DFT results

| formula | system | functional | remark | Gibbs energy of the reactant complex relative to the separated reactants (25 °C) [kJ/mol] | Gibbs energy of the first transition state relative to the separated reactants (Si-O forms, 25 °C) [kJ/mol] | Gibbs energy of the intermediate relative to the separated reactants (adduct, 25 °C) [kJ/mol] | Gibbs energy of the product complex relative to the separated reactants (25 °C) [kJ/mol] |
|---|---|---|---|---|---|---|---|
| the aqueous cleavage of the Si-N bond of Si(CH3)3-NHSiH3 (a cluster model of SiCN) by water (helped by NH3) | 3 further explicit waters, etchant at 1 mol/L, associative path | ωB97M-V/SMD//B3LYP-D4 | this method missed its lab check | 30.0 | 116.9 | 110.5 | -7.0 |